Computed values

[ωB97M-V//ωB97X-D3(BJ)] the gas-phase dissociation P(OEt)3 → P(OEt)2 + OEt (remark: not checked against measurements; a structure keeps a stray imaginary mode): bond dissociation energy at 0 K = 3.93 eV
[ωB97M-V without VV10//ωB97X-D3(BJ)] gaseous W(CO)2(PH3), name: dicarbonyl(phosphine)tungsten: μ = 6.31 D
[ωB97M-V//ωB97X-D3(BJ)] the gas-phase ion-pair formation e⁻ + Et2S2 → CH3CH2SS⁻ + C2H5⁺ + e⁻, parent molecule: diethyl disulfide (remark: not checked against measurements): 0 K thermochemical threshold energy = 8.75 eV
[r2SCAN] fcc Cu(111) / Mo-terminated W5Si3-type Mo5Si3(110) junction, lowest layer listed first, 12 and 2 surface cells matched, strain within 1.9%, close-packed rows parallel (remark: an idealized interface): net Bader charge of the lower Cu normalized to interface area = -2.9 e/nm², net areal Bader charge of the upper Mo5Si3 layer = 2.9 e/nm²
[LAK on r2SCAN geometries] amorphous mixed oxide of indium, gallium and zinc in the atomic proportions 3:1:2, Ga atom (bonded to 4 O at 1.83 to 1.89 Å) (the higher in coupling of 2 such), undefected host, quenched structure no. 5 (remark: such values missed their lab check; a learned potential made the glass): ⁷¹Ga NMR quadrupolar coupling parameter C_Q = 24.0 MHz
[rev-vdW-DF2] decomposition of chemisorbed or physisorbed CH3C(CH2)OH to surface-bound CH3C(CH)OH and H on Co/Si-terminated CoSi2(110) (remark: this method missed its lab check): ETS − EIS, with the adsorbed reactant as initial state = 0.89 eV, Ea,app (from the gas-phase reactant) = -0.39 eV
[harmonic transition-state theory on RPBE//rev-vdW-DF2] decomposition of chemisorbed or physisorbed CH3O to surface-bound HCHO and H on Al/Rh-terminated RhAl(110): base-10 logarithm of the forward reaction rate constant in s⁻¹ at 200 °C = 2.2, base-10 logarithm of the forward reaction rate constant in s⁻¹ at 300 °C = 4.0, base-10 logarithm of the forward reaction rate constant in s⁻¹ at 400 °C = 5.3, log10 of the reverse rate coefficient in s⁻¹ per surface site at 300 °C, for unit coverages of the reacting species = 7.7
[transition-state theory on ωB97M(2)//PBE0-D3(BJ)] gas-phase reaction SiH3(nBu) → SiH4 + C4H8, C4H8: 1-butene (remark: not checked against measurements): log10 of the high-pressure-limit rate constant in s⁻¹ at 200 °C = -22.7, log10 of the high-pressure-limit rate constant in s⁻¹ at 300 °C = -16.4, log10 of the high-pressure-limit rate constant in s⁻¹ at 400 °C = -12.0
[r2SCAN ΔSCF] wurtzite gallium mononitride, nearest-neighbor As_N–F_N pair, charge +2, atom: F with 4 Ga at 2.14 to 2.28 Å, part of the defect (remark: such values missed their lab check, which had only other elements): F 1s XPS chemical shift vs. F on the N site (q = +2) = -0.15 eV, initial-state component of the F 1s XPS chemical shift, referenced to fluorine substituting for nitrogen in the +2 charge state = -0.10 eV, final-state component of the F 1s CLS (vs. F_N with q = +2) = -0.05 eV
[transition-state theory on ωB97M-V//PBE0-D3(BJ) with Lindemann falloff] gas-phase reaction Al(CH3CH(CH2)CH3)F2 → Al(CH3)F2 + CH3CHCH2 (remark: this method missed its lab check on main-group rates): log10 of the first-order rate constant in s⁻¹ at 300 °C under 100 Pa of N2 = -1.1
[scalar-relativistic LDA] single gas-phase pair of neutral V and Y atoms, most stable electronic state found within the spin-unrestricted approach (remark: unlike r2SCAN's): twice the total spin projection (2S_z) at 1.2 Å = 2, twice the total spin projection (2S_z) at 1.3 Å = 2, twice the total spin projection (2S_z) at 1.4 Å = 2, twice the total spin projection (2S_z) at 1.5 Å = 2, twice the total spin projection (2S_z) at 1.6 Å = 2
[r2SCAN on HSE06 geometries] diamond cubic Si (space group Fd-3m), Sc on Si's site, charge 0, spin 1/2, about Cs symmetry (remark: sensitive to the k-mesh): spin population summed over all Sc atoms = 0.19 electrons, spin population summed over all Si atoms = 0.81 electrons
[r2SCAN+rVV10] h-BN-like GaN with 33.3% Lu substitution on the cation sublattice, layers constrained to be planar, unstressed, disorder represented by a single Ga32Lu16N48 quasirandom cell (remark: not checked against measurements): energy above the wurtzite phase = 237.0 meV per formula unit
[HSE06] low quartz (silicon(IV) oxide), Cu_i, ground-state structure at each charge state q (remark: a doubtful state; not checked against measurements): (-/+) defect level above the top of the valence band = 5.76 eV, dε(+1/-1)/dP, referenced to the VBM = 97 meV/GPa, pressure coefficient of EC − ε(+1/-1) = 8 meV/GPa
[detailed balance with unit sticking on optB88-vdW//rev-vdW-DF2] CH3CN adsorbed on Ni/Si-terminated NiSi(111) (remark: the same calculation in rev-vdW-DF2 missed its lab check on binding energies): log10 of the rate constant for desorption in s⁻¹ at 200 °C = -1.0, log10 of the rate constant for desorption in s⁻¹ at 300 °C = 2.3, log10 of the rate constant for desorption in s⁻¹ at 400 °C = 4.5
[harmonic transition-state theory on rev-vdW-DF2] scission of CH2NH* into CHNH* and H* on γ-TiAl(110) terminated by Al (remark: this method missed its lab check on barriers): base-10 logarithm of the forward reaction rate constant in s⁻¹ at 200 °C = 10.8, base-10 logarithm of the forward reaction rate constant in s⁻¹ at 300 °C = 11.3, base-10 logarithm of the forward reaction rate constant in s⁻¹ at 400 °C = 11.6, log10 of the reverse rate coefficient in s⁻¹ per surface site at 300 °C, for unit coverages of the reacting species = 6.5, log10 of the reactive sticking probability at 300 °C = 0.0
[r2SCAN] amorphous mixed oxide of indium, gallium and zinc in the atomic proportions 2:3:1, Zn atom (bonded to 4 O; 2.28 Å from the defect) at interstitial H (charge -1; as H on metal; nearest metals Zn at 1.6 Å, Ga at 1.9 Å, Zn at 2.3 Å, Ga at 2.8 Å and Ga at 3.0 Å) (remark: not checked against measurements; a learned potential made the glass; usually not the lowest form at this charge; without the cell's charged background, about 0.2 eV higher per unit of positive charge; with the core hole its sign may differ): initial-state ΔBE(Zn 1s) vs. the Zn mean in the defect-free film = -0.09 eV, initial-state chemical shift of the Zn 1s XPS binding energy from the same atom's defect-free value = -0.03 eV
[DD-RSH-CAM] GaAl7N8 (space group Cm, monoclinic), Cl_i, atomically ordered alloy: minimum Cl–N interatomic distance in charge state +1 = 1.66 Å, minimum Cl–Al interatomic distance in charge state -1 = 2.18 Å
[r2SCAN+rVV10] Gd,Ce-codoped t-ZrO2 (P42/nmc) with 12.5% Gd and 6.25% Ce on the cation sublattice and 3.12% of O sites vacant for charge compensation, unstressed, disorder represented by a single Zr26Gd4Ce2O62 quasirandom cell: average effective coordination number of Gd = 7.5, mean bond length at Gd sites = 2.347 Å, average effective coordination number of Zr = 6.7, mean bond length at Zr sites = 2.155 Å, average effective coordination number of Ce = 7.7, mean bond length at Ce sites = 2.310 Å
[ωB97X-D3(BJ)] gaseous Se(OEt)⁺, triplet, cation of: ethoxoselenium: zero point energy (ZPE) = 1.910 eV
[PBEsol with spin–orbit coupling + Landauer transport] S-decorated Σ11 (113)[1-10] STGB of FCC Ir, occupying Ir lattice sites, 1.17 solutes per nm² (remark: the same calculation in r2SCAN missed its lab check on pure metals' clean boundaries; may not be converged): increase in resistance-area product over the clean boundary = 0.054 fΩ m², resistance-area product = 0.382 fΩ m², ⟨R⟩, average electron reflection probability = 42.5 %, Landauer conductance per unit cross-sectional area = 1.114 ×10¹⁵ S/m²
[HSE06 on r2SCAN geometries] interstitial Rh in amorphous Al2O3, defect charge +1, ensemble average over cells (remark: not checked against measurements; a learned potential made the glass; an electronic state is unsure; a lower path may be missing): effective migration barrier over 10 Å, measured from the lowest site = 2.78 eV
[scalar-relativistic MP2] an isolated pair of neutral Pd and Xe atoms, lowest electronic state found, spin-unrestricted (remark: less sure, as one determinant describes the pair poorly; unlike r2SCAN's): twice the total spin projection (2S_z) at 0.9 Å = 2
[r2SCAN] wurtzite AlN co-doped with Mg (8.33% of cation sites) and Hf (8.33% of cation sites), zero external stress, single Al40Mg4Hf4N48 SQS cell, concerted ferroelectric switching via layered hexagonal geometry (remark: not checked against measurements): ΔEsw (switching barrier) = 158.9 meV per formula unit, total energy change on polarization reversal with the dopant configuration frozen = 4.3 meV per formula unit, switched charge density along c divided by two (Ps) = 124.1 μC/cm2